[DFT-PBE] CoFe₂Ni intermetallic (P4/mmm), lattice parameters set to CoPd₂Ni values: net moment = 2.0 μB/atom
[EAM (force field)] TiTa₂W₃ intermetallic (P2/m), (100) in-plane biaxial strain of +1.2%: volume = 17 Å³/atom
[PET-OMat-S (machine-learned potential)] ordered Sn₀.₁₂₅Si₀.₃₇₅Ge₀.₅ (P3m1), (112̄0) in-plane biaxial strain of +1%: energy relative to the unstrained cell = 2.042 meV/atom, mean in-plane stress, positive in tension = 1.370 GPa
[DFT (LDA)] MoSSe (P6̄m2), (0001) in-plane biaxial strain of -0.75%: mean electron mass = 0.49 m_e
[HSE06@PBE] ZrGeSi₂O₈ (C2/m), (001) in-plane biaxial strain of +2.4%: calculated band gap = 4.9 eV
[WC] ruthenium cobalt silicide RuCo₂Si₆ (P3̄m1), +3% [0001] uniaxial strain: calculated band gap = 0.0 eV
[PBE0@PBE] Sr3ZrHf2O9 (P4/mmm): calculated smallest direct gap = 6.422 eV
[DFT (LDA)] ScInO3 (R3c): calculated smallest direct gap = 2.792 eV
[MACE-MPA-0 (machine-learned potential)] ScZnInO4 (R3m): shear modulus (Hill average) = 48.06 GPa, Young's modulus (Hill average) = 128.9 GPa, elastic constant C11 = 226.1 GPa, elastic constant C12 = 145.1 GPa, elastic constant C13 = 82.37 GPa, elastic constant C33 = 174.8 GPa
[PBE+U] lead hafnium titanium oxide Pb₂HfTiO₆ (Pmm2): calculated band gap = 2.4 eV
[optB88-vdW] PtFe₃ intermetallic (P2/m): net moment = 2.1 μB/atom; vs lab value: PtFe3 (Cu3Au type, Pm-3m): saturation moment per atom = 2.24 μB (0 K, ordered state)
[GLLB-SC] ordered In₀.₂₅Ga₀.₇₅N (Amm2), -1.5% (010) biaxial strain, out-of-plane dimension fixed: mean electron mass = 0.13 m_e
[DFT-r2SCAN] Pb2CdTe3 (P-3m1): shear modulus (Hill average) = 18.07 GPa, Young's modulus (Hill average) = 47.90 GPa, elastic constant C11 = 68.41 GPa, elastic constant C12 = 34.47 GPa, elastic constant C13 = 34.80 GPa
[PBE+D3] lithium copper antimonide LiCuSb (P6₃mc): density of states within about 0.2 eV of the Fermi level = 0.460 states/eV per atom
[DFT-PBEsol] InGa2AlO6 (R3), -2% uniaxial strain along [11-20]: energy relative to the unstrained cell = 3.570 meV/atom, uniaxial stress, positive in tension = -5.386 GPa
[PET-OMat-S+D3(BJ) (machine-learned potential)] gold indium chloride AuInCl₄ (C2/m): volume = 26 Å³/atom